Computed values

Task: estimate the MACE-MPA-0 (machine-learned potential) result for the AlSb(101) surface (space group P42/mnm) (film 11.3 angstroms in thickness).
Answer: surface energy σ 0.47 J/m^2

Q: What does HISS give for the Hf2AlSi2(100) surface (space group Immm) (film 3.8 angstroms in thickness) (remark: doubtful: it includes the strain energy of another functional's geometry)?
A: The surface energy σ is 1.87 J/m^2.

Task: estimate the DFT-r2SCAN result for the FeIr2Pd(11-20) surface (space group R3m) (film 5.4 angstroms in thickness).
Answer: surface energy σ 2.37 J/m^2

Q: What does HISS give for the (100) surface of Cd4SSe2Te (space group I-42m) (9.2 Å film) (remark: doubtful: it includes the strain energy of another functional's geometry)?
A: The surface energy σ is 0.76 J/m^2.

Task: estimate the DFT-HSE06 result for the Sr2Cu(101) surface (space group I4/mcm) (film 7.7 angstroms in thickness) (remark: doubtful: it includes the strain energy of another functional's geometry).
Answer: surface energy σ 0.41 J/m^2

Q: What does DFT-PBEsol give for the NiV2S4(010) surface (space group C2/m) (film 6.3 angstroms in thickness)?
A: The surface energy σ is 0.79 J/m^2.

Task: estimate the DFT-PBEsol result for the TiTe4(110) surface (space group P4/mcc) (film 9.1 angstroms in thickness).
Answer: surface energy σ 0.22 J/m^2

Task: estimate the DFT-PBEsol result for the TaCrGe(10-10) surface (space group P-62m) (film 17.4 angstroms in thickness).
Answer: surface energy σ 2.70 J/m^2